Calculated properties

compound, symmetry, system, theory, remark, result
iron zirconium silicide (Fe2ZrSi2), "I4/mmm, #139", -, GGA-PBEsol, -, out-of-plane (c-axis) ρλ product 9.275 10⁻¹⁶ Ω m²
GaCu2InO4, C2/m, -, DFT-LDA, doubtful, hole effective mass (harmonic mean over directions) 3.202 m0
CsScMo2O8, P-3m1, +1% uniaxial strain along [1-100], GGA-PBE, -, volume per atom 21.0 Å^3/atom
stannite-type copper zinc tin selenide, -, "(110) plane strained biaxially by -2.4%, remaining dimensions unchanged", GGA-PBEsol, -, avg. NN distance r_NN 2.382 Å; shortest Se–X distance (X in the first shell) 2.348 Å; longest Se bond length in the first coordination shell 2.561 Å
indium gold aluminum phosphide (InAuAl2P4), "Pmm2, #25", "uniaxial strain ∥ [010]: -2.4%, transverse dimensions constant", GGA-PBEsol, -, avg. NN distance r_NN 2.365 Å; shortest P–X distance (X in the first shell) 2.330 Å; longest P bond length in the first coordination shell 2.537 Å
Cd3SeTe2, "Cm, #8", "ε_[001] = +1%, uniaxial", MACE-MPA-0 (machine-learned potential), -, volume per atom 34.5 Å^3/atom
CoIrAl2, P4/mmm, -, GGA-PBEsol, -, average DOS within approximately ±0.2 eV of the Fermi level 0.327 states/eV per atom; spin polarization near the Fermi level 13.11 %; maximum local spin moment 0.214 Bohr magnetons; orientationally averaged unscreened plasma frequency 3.896 eV; in-plane Drude plasma frequency 4.026 eV; free-carrier plasma energy in the c direction 3.621 eV
lithium hexafluorophosphate (LiPF6), "R-3, #148", -, GGA-PBEsol, -, lowest zone-center optical phonon frequency (negative if imaginary) 82.44 1/cm; average high-frequency dielectric constant 1.923; polarization-averaged long-wavelength refractive index 1.387; refractive index difference n_e − n_o 0.001